DFT results

formula	symmetry	functional	remark	heat of formation [eV per atom]
orthorhombic IrPtGeSi	Pmn2₁	optB86b-vdW	-	-0.55
Ba2SrSiO5	I4/mcm	r²SCAN+D3(BJ)	-	-3.18
orthorhombic Nb₅Mn	Cmmm	RPA@r²SCAN	-	-0.01
orthorhombic TiV₂C	Cmcm	LAK	doubtful: it includes the strain energy of another functional's geometry	-0.41
tetragonal TiNbZr₄Zn₆	I4/mmm	HSE06 hybrid DFT	-	-0.20
orthorhombic HgZn₅S₆	C222	DFT (PBEsol)	-	-0.72
cubic Ca₂AuCu	Fm3̄m	AM05	-	-0.33
monoclinic Sr₄Se₂BrCl₃	Cm	PET-OMAD-S+D3(BJ) (machine-learned potential)	doubtful: it relaxed to a cell whose proportions differ from the given one's by over 8%	-2.39
monoclinic Y₂SnSe₄	C2/m	MACE-MPA-0 (machine-learned potential)	-	-1.46
SrBiBO4	C2/m	TM	doubtful: it includes the strain energy of another functional's geometry	-2.28
tetragonal CaRhGa₃	I4mm	rSCAN	doubtful: it includes the strain energy of another functional's geometry	-0.59
orthorhombic Sr₆Cu₂AuBi₃	Immm	DFT (PBEsol)	-	-0.58